DFT results

PBE0-D3(BJ) predicts that the gas-phase reaction GaMe2(NHiPr) → GaMe2 + NHiPr (remark: not checked against measurements) has a bond dissociation enthalpy at 298 K of 350.8 kJ/mol and a reaction entropy at 298 K and 1 bar of 189 J/(mol K). r2SCAN meta-GGA predicts that HfO2 (space group #14) (baddeleyite-type, a < b < c setting, β = 100°, uniaxial strain ⊥ (010), no lateral cell relaxation) has an in-plane normal stress (along [100], at the highest stress, positive in tension) of 9.16 GPa, an in-plane normal stress (perpendicular to [100] in the plane, at the highest stress, positive in tension) of 6.79 GPa, a shortest Hf-O distance (among the unstrained crystal's neighbours, at the highest stress) of 2.08 Å, a longest Hf-O distance (among the unstrained crystal's neighbours, at the highest stress) of 2.56 Å, a shortest O-O distance (among the unstrained crystal's neighbours, at the highest stress) of 2.54 Å and a longest O-O distance (among the unstrained crystal's neighbours, at the highest stress) of 2.65 Å. r2SCAN+rVV10 gives wz-AlN:Ga,La with 12.5% Ga and 12.5% La as percentages of all cation sites (zero stress, one Al36Ga6La6N48 special quasirandom structure (SQS)) a volume per cation site of 23.13 Å³, a c/a ratio of 1.605 and a mean internal parameter u of 0.3816. r2SCAN meta-GGA predicts that Fe at the Σ9 (114)[1-10] symmetric tilt grain boundary in bcc Mo (most stable interstitial site, one solute atom per 0.84 nm²) (remark: this method missed its lab check) has a segregation energy from a substitutional site in bulk Mo (negative if bound) of 0.13 eV. scalar-relativistic ωB97M-V gives an isolated pair of neutral C and Al atoms (lowest electronic state found, classical scattering by the repulsive part of the potential, by centre-of-mass energy) (remark: not checked against measurements) a momentum-transfer cross section (at 100 eV) of 1.75 Å², a momentum-transfer cross section (at 300 eV) of 0.867 Å², a momentum-transfer cross section (at 1000 eV) of 0.358 Å² and a momentum-transfer cross section (at 3000 eV) of 0.126 Å². RPBE on rescaled r2SCAN geometries predicts that a free-standing 0.46 nm diameter [100] nanowire of Al3Ti (space group I4/mmm) (D022 structure, 4 atoms per repeat, as Al3Ti, 300 K, current along the wire) (remark: not checked against measurements; functionals differ widely on its moments) has a ballistic conductance of 1.66 G₀, a ballistic conductance per cross-sectional area of 0.766 ×10¹⁵ S/m², a ratio to the bulk's ballistic conductance per area of 1.43, a ratio to the bulk's conductivity (at the same constant relaxation time) of 0.884 and a share of the ballistic conductance in the majority spin channel of 34 %. r2SCAN meta-GGA predicts that non-polar orthorhombic (Pbcn) Hf0.5Zr0.5O2 with C on 6.25% of the cation sites (stress-free, one quasi-random Hf15Zr15C2O64 cell) (remark: not checked against measurements) has a shortest edge of the pseudocubic cell of 4.896 Å, a middle edge of the pseudocubic cell of 5.246 Å and a longest edge of the pseudocubic cell of 5.774 Å. r2SCAN+rVV10 predicts that HF on the (0001) face of α-quartz SiO2 with 9.7 F per nm² (intact molecule, surface coverage 0.70 nm^-2) has a deformation energy of the surface of 0.04 eV, a deformation energy of the adsorbate of 0.00 eV, an interaction energy of the deformed adsorbate and surface of -0.35 eV, a nonlocal dispersion term of the adsorption energy of -0.07 eV, a zero-point energy change on adsorption of 0.06 eV and a highest harmonic wavenumber of the adsorbate of 3940 cm-1. ωB97M-V//ωB97X-D3(BJ) predicts that gas-phase silyl group transfer between MoCl4 and SiH4 producing Mo(SiH3)Cl3 and HCl has a Eckart tunneling factor at the highest transition state (100 °C) of 1.5, a Eckart tunneling factor at the highest transition state (200 °C) of 1.3, a Eckart tunneling factor at the highest transition state (300 °C) of 1.2 and a Eckart tunneling factor at the highest transition state (400 °C) of 1.1. RPBE//rev-vdW-DF2 predicts that the reaction CH2C(C)CH2O* → CH2C(C)CHO* + H* on Ru(10-15) (remark: not checked against measurements) has a reaction energy (each species adsorbed separately) of -0.23 eV. r2SCAN meta-GGA predicts that aluminum impurity at the CSL Σ5 (310)[001] symmetric tilt boundary in fcc rhodium (0.91 nm² per solute atom) (remark: not checked against measurements) has a free-surface segregation energy from a substitutional site in bulk Rh (negative if bound) (solute at its most stable site on either fracture surface) of -0.39 eV. r2SCAN on r2SCAN+rVV10 geometries gives a surface Si atom (bonded to H, Si and Ge, and to C of the adsorbate; level with the adsorbate-free surface's top heavy atom) beside reacted CF2 (inserted into a surface Ge-Si bond) on dimerized (100) surface of Si0.5Ge0.5 with (2×1) periodicity and one hydrogen atom adsorbed on each dimer atom (adsorbate coverage of 0.82 per nm²) (remark: one random arrangement of the alloy; other products may be lower) a Bader charge of Si (ground state) of 1.39 e and a Bader charge of Si (with the core hole, counting its charge) of 0.23 e. HSE06 hybrid DFT predicts that the F_O defect in a-In-Zn-O (In/Zn = 5/1) (site-averaged) (remark: a learned potential made the glass; not checked against measurements; some sites trap no further electrons; some of its traps are shallow in r2SCAN, and may ionise in a larger cell) has a transition level below conduction band (+1/-1) of -1.20 eV. r2SCAN+rVV10 predicts that the etch step CCl4(g) → CCl3 (near the surface, with no covalent bond to it) + Cl (on 1 Al), where the CCl3 is held as a cation (CCl4 breaking its C-Cl bond) on bare (0001) surface of α-Al2O3 (1.37 nm² surface cell) (remark: not checked against measurements; the product is barely a minimum) has a reverse barrier of 0.01 eV. r2SCAN+rVV10//rev-vdW-DF2 gives dissociation of adsorbed CH3OH into CH3O* and H* on Si-terminated NiSi2(111) (remark: not checked against measurements) a reaction energy (each species adsorbed separately) of -1.26 eV. HSE06 on r2SCAN geometries gives an In atom (neighbours O at 2.05, 2.08, 2.08 and 2.21 Å; nearest metal Ga at 3.08 Å; 2.44 Å from the defect) at an O vacancy (charge +1; the missing O was bonded to 2 In and 1 Ga; nearest metals Ga at 1.8 Å, In at 2.3 Å, In at 2.4 Å, Ga at 3.2 Å and In at 3.4 Å) in a-InGaZnO4 at a low density of 5.24 g/cm³ (remark: not checked against measurements; a learned potential made the glass; this method's Ga and In couplings were 30 to 70% too small in two measured radicals; the isotropic part lacks core polarization; this form is never the stable one in HSE06) an isotropic ¹¹⁵In hyperfine coupling of 143 MHz, a principal ¹¹⁵In hyperfine value (smallest in size) of 135 MHz, a principal ¹¹⁵In hyperfine value (middle in size) of 136 MHz and a principal ¹¹⁵In hyperfine value (largest in size) of 157 MHz. ωB97M-V//ωB97X-D3(BJ) predicts that the gas-phase dissociative ionization e⁻ + C2F5COF → C2F5⁺ + FCO + 2 e⁻ (parent molecule: pentafluoropropionyl fluoride) has a thermochemical threshold energy at 0 K of 12.88 eV. non-spin-polarized r2SCAN+rVV10//rev-vdW-DF2 predicts that the breakup of surface-bound Al(C2H5)(CH3O) into adsorbed Al(CH3O) and C2H5 fragments on the (110) face of Al3Ta (remark: the same calculation in rev-vdW-DF2 missed its lab check; these minima needn't be the lowest) has a forward barrier from the local minimum just before the transition state of 1.042 eV and a reverse barrier from the local minimum just after the transition state of 0.122 eV. r2SCAN on HSE06 geometries gives C on O's site next to a vacancy of O in beta-Ga2O3 (space group C2/m) (charge +1, spin 1/2, on the O site with 3 Ga at a mean 1.91 Å and the O site with 4 Ga at a mean 2.01 Å, about Cs symmetry, nucleus: O with 4 Ga at 1.87 to 2.18 Å, 2.83 Å from the atom with the most spin, mean of 2 alike) (remark: this charge is never the stable one; the sign means little, as η is near 1) a quadrupole coupling eQVzz/h of ¹⁷O of 2.92 MHz. r2SCAN meta-GGA gives a defect pair of chlorine substituting for oxygen and carbon substituting for oxygen in monoclinic ZrO2 (charge -1, on the O site with 4 Zr at 2.15 to 2.27 Å and the O site with 3 Zr at 2.05 to 2.16 Å, atom: Zr with 5 O at 2.12 to 2.22 Å, 1 C at 2.19 Å and 1 Cl at 2.43 Å, 2.2 Å from the defect) a Bader charge of Zr (ground state) of 2.45 e and a change in the Bader charge of Zr (from the perfect crystal) of -0.21 e. r2SCAN+rVV10 gives polar orthorhombic (Pca21) Hf0.5Zr0.5O2 with Y on 6.25% of the cation sites, Sc on 6.25% of the cation sites and compensating vacancies on 3.12% of the O sites (stress-free, one quasi-random Hf14Zr14Y2Sc2O62 cell) (remark: the polar phase is strongly distorted) a mean Bader charge of Y of 2.26 e, a mean Bader charge of Hf of 2.73 e, a mean Bader charge of Zr of 2.69 e, a mean Bader charge of Sc of 2.11 e and a mean Bader charge of O of -1.36 e. LAK ΔSCF on r2SCAN geometries gives an O atom (neighbours In at 2.09 Å (which has 4 O), In at 2.12 Å (5 O), In at 2.19 Å (6 O), Zn at 2.30 Å (5 O); 2.5 Å from the defect) at interstitial H (charge -1; as H on metal; nearest metals In at 2.0 Å, In at 2.0 Å, Zn at 2.8 Å, In at 2.9 Å and In at 3.8 Å) in amorphous In-Zn-O with In:Zn = 1:1 (remark: not checked against measurements; a learned potential made the glass; usually not the lowest form at this charge; without the cell's charged background, about 0.2 eV higher per unit of positive charge) a core-level O 1s binding-energy shift (relative to its element's mean in the defect-free film) of -0.51 eV. LAK on r2SCAN geometries predicts that the 12 Zn atoms in non-crystalline In–Ga–Zn oxide with [In]:[Ga]:[Zn] = 2:3:1 (non-defective cell, melt-quench realization 1) (remark: such values missed their lab check; a learned potential made the glass) has a mean size of the quadrupole coupling C_Q of ⁶⁷Zn (over all) of 21.9 MHz, a mean size of the quadrupole coupling C_Q of ⁶⁷Zn (over the 5 bonded to 4 O) of 25.8 MHz and a mean size of the quadrupole coupling C_Q of ⁶⁷Zn (over the 6 bonded to 5 O) of 18.6 MHz. harmonic transition-state theory on RPBE//rev-vdW-DF2 gives *SiHI → *SiI + *H on C54-TiSi2(111) (Si-terminated) a log10 of the forward rate constant in s⁻¹ (200 °C) of 8.0, a log10 of the forward rate constant in s⁻¹ (300 °C) of 8.9, a log10 of the forward rate constant in s⁻¹ (400 °C) of 9.5 and a log10 of the backward rate constant in s⁻¹ (300 °C, per site at unit coverages) of 10.5. r2SCAN-D4//ωB97X-D3(BJ) predicts that the gas-phase dissociative electron attachment e⁻ + RhFCl → RhF⁻ + Cl (remark: not checked against measurements; a ground state's spin is unsure; an electronic state is unsure) has a thermochemical threshold energy at 0 K of 2.33 eV. r2SCAN meta-GGA predicts that wz-AlN:Zn,Zr with 16.7% Zn and 16.7% Zr as percentages of all cation sites (zero stress, one Al32Zn8Zr8N48 special quasirandom structure (SQS)) (remark: not checked against measurements) has a lattice constant a of 3.225 Å and a lattice constant c of 5.072 Å. transition-state theory on PBEsol with r2SCAN+rVV10's prefactor predicts that a single F atom adsorbed on Ag(111) (remark: the same calculation in r2SCAN+rVV10 missed its lab check on barriers) has a rate per path of hopping in the easiest direction (25 °C) of 4.1e+10 s⁻¹ and a rate per path of hopping in the easiest direction (100 °C) of 1e+11 s⁻¹. scalar-relativistic r2SCAN predicts that a pair of neutral Ca and Zr atoms in vacuum (lowest state found, V(r)/(Z_1Z_2e²/4πε_0r)) (remark: not checked against measurements) has a screening function (0.25 Å apart) of 0.186, a screening function (0.3 Å apart) of 0.147, a screening function (0.35 Å apart) of 0.119, a screening function (0.4 Å apart) of 0.0943, a screening function (0.45 Å apart) of 0.0755 and a screening function (0.5 Å apart) of 0.0617. r2SCAN meta-GGA gives the 9 O atoms (those within 4 Å of the defect) at an O vacancy (charge +2; the missing O was bonded to 1 In and 2 Zn; nearest metals In at 2.1 Å, Zn at 2.3 Å, Zn at 3.0 Å, Ga at 3.3 Å and Zn at 3.4 Å) in non-crystalline In–Ga–Zn oxide with [In]:[Ga]:[Zn] = 1:3:6 (remark: not checked against measurements; a learned potential made the glass; without the cell's charged background, about 0.2 eV higher per unit of positive charge) a mean initial-state O 1s binding-energy shift (relative to the same atoms without the defect) of 0.33 eV. transition-state theory on r2SCAN+rVV10 predicts that the reaction Hf(NMe2)4 → C8H23HfN4* + H* (by C-H scission; Hf(NMe2)4 = tetrakis(dimethylamido)hafnium) at a full inhibitor layer of CF3COOH (bound by CF3COOH → C2OF3* + O* + ½ H2; 3.4 per nm²), less one molecule per cell, on bare W(110) (1.48 nm² cell, gas at 10 Pa) (remark: not checked against measurements; a product has no bond to the surface, and might desorb; with estimated vibrations) has a log10 of the reverse rate constant in s⁻¹ (250 °C) of 7.5. HSE06 hybrid DFT predicts that a defect pair of a silicon-site vacancy and fluorine substituting for carbon in 4H-SiC (space group #186) (4H polytype, charge +2, spin 3/2, on the hexagonal site of Si and the quasi-cubic site of C, about Cs symmetry, nucleus: C with 4 Si at 1.88 to 1.89 Å, 2.91 Å from the atom with the most spin, mean of 2 alike) (remark: a state with opposed spins is lower; not HSE06's ground state) has a principal ¹³C hyperfine value (smallest in size) of 4.83 MHz, a principal ¹³C hyperfine value (middle in size) of 4.94 MHz, a principal ¹³C hyperfine value (largest in size) of 9.57 MHz and a core-polarization part of the isotropic ¹³C hyperfine coupling of -1.50 MHz. PBE0-D3(BJ)//ωB97X-D3(BJ) predicts that the gas-phase ion-pair formation e⁻ + Si(CH2tBu)(OMe)3 → Si(CH2tBu)(OMe)2⁺ + OCH3⁻ + e⁻ (remark: not checked against measurements) has a thermochemical threshold energy at 0 K of 9.24 eV.